DFT results

We ran RPBE//r2SCAN+rVV10 on the reaction N-H* + HfCp(NMe2)3 → N-Hf(C5H5)(NMe2)2* + HNMe2 (HfCp(NMe2)3 = (cyclopentadienyl)tris(dimethylamido)hafnium) on (111)-oriented TiN terminated by a full monolayer of NH instead of the next plane of nitrogen (slab cell with a surface area of 0.93 nm²) (remark: r2SCAN+rVV10 missed its lab check on barriers; a higher saddle may lie on the way; crowded by its periodic images; the saddle covers only part of the step) and found that its activation barrier (from the adsorbed state) is 2.86 eV and its transition-state energy (relative to the separated reactants) is 3.55 eV.
We ran rev-vdW-DF2//r2SCAN+rVV10 on the reaction Ru(dmpd)2 → C14H21Ru* + H* (by C-H scission; Ru(dmpd)2 = bis(2,4-dimethylpentadienyl)ruthenium) at a full inhibitor layer of (dimethylamino)trimethylsilane (bound by SiMe3(NMe2) → SiC5H14N* + ½ H2; 1.9 per nm²) on clean (0001) facet of Ru (slab cell with a surface area of 1.57 nm²) (remark: not checked against measurements; an unconfirmed saddle; the inhibitors move aside, over an unknown barrier) and found that its activation barrier (from the adsorbed state) is 1.64 eV.
We ran r2SCAN+rVV10 on the reaction N-H* + Ru(tmm)(CO)3 → N-Ru(CO)3(tmm·H)* (Ru(tmm)(CO)3 = tricarbonyl(trimethylenemethane)ruthenium) on β-Si3N4(0001) with 6.0 Si-H and 6.0 NH per nm² (1.50 nm² cell) (remark: this method missed its lab check on barriers) and found that its activation barrier (from the adsorbed state) is 2.89 eV and its transition-state energy (relative to the separated reactants) is 2.36 eV.
When the reaction Cl* + Hf(OtBu)4 → OtBu* + HfCl(OtBu)3 (Hf(OtBu)4 = tetrakis(tert-butoxo)hafnium) on m-HfO2(-111) with surface chlorine in both bridging (6.9 nm⁻²) and terminal (2.3 nm⁻²) positions (slab cell with a surface area of 1.31 nm²) is calculated with optB88-vdW//r2SCAN+rVV10 (remark: r2SCAN+rVV10 missed its lab check on barriers; a higher saddle may lie on the way; crowded by its periodic images; includes the strain of a crowded layer), the activation barrier (from the adsorbed state) is 2.01 eV and the transition-state energy (relative to the separated reactants) is 0.73 eV.